## amorphous InGaZnO4 (cooled at 270 K/ps), O atom (bonded to 3 In at 2.07 to 2.14 Å), defect-free, quenched sample 2
HSE06 on r2SCAN geometries results
remark: such values missed their lab check; a learned potential made the glass
electric quadrupole coupling constant C_Q of the O-17 nucleus: 5.64 MHz